Calculated properties

1. hexagonal TiPdSn in P63/mmc: SCAN+rVV10 near-Fermi-level density of states (DOS, window half-width ≈ 0.2 eV) 0.805 states/eV per atom
2. tetragonal Zn2GeSiAs4 in I-42m: PET-OMat-S (machine-learned potential) Voigt–Reuss–Hill shear modulus 38.48 GPa, VRH Young's modulus 95.66 GPa, c11 97.05 GPa, c12 43.56 GPa, c13 44.67 GPa, c33 98.52 GPa
3. cubic La3InS in Pm-3m: r²SCAN near-Fermi-level density of states (DOS, window half-width ≈ 0.2 eV) 0.585 states/eV per atom
4. trigonal HfSeTe in P3m1: LDA near-Fermi-level density of states (DOS, window half-width ≈ 0.2 eV) 0.238 states/eV per atom
5. orthorhombic Nb2NiSi2 in Immm: r2SCAN+rVV10 near-Fermi-level density of states (DOS, window half-width ≈ 0.2 eV) 0.262 states/eV per atom
6. tetragonal cadmium germanium nitride in I-42d: PET-OMat-S (machine-learned potential) atomic volume 13.5 Å³ per atom
7. tetragonal NaAgGa2Te4 in I-4, -1.5% biaxial strain in the (001) plane: PBEsol (remark: without LO-TO splitting) highest optical phonon frequency at Γ 204 cm^-1
8. monoclinic B4AsP3 in Cm: HSE06 calculated VBM–CBM gap 1.71 eV
9. orthorhombic TaZr2W2Mo in Amm2: r²SCAN heat of formation 0.10 eV atom⁻¹
10. tetragonal AuAlSiSe4 in I-4: r²SCAN heat of formation -0.55 eV atom⁻¹
11. orthorhombic AuPd2Al4 in Cmmm: r²SCAN volumetric mass density 7.729 g/cm^3, mean nearest-neighbour (NN) spacing 2.580 Å, a-axis lattice constant 6.204 Å, cell parameter along the b axis 8.525 Å, unit-cell parameter c 4.206 Å, mean bond length between the Au site and its 12 nearest neighbours 2.781 Å
12. MgSiAs2 in Pna21: r2SCAN+D3(BJ) atomic volume 23.1 Å³ per atom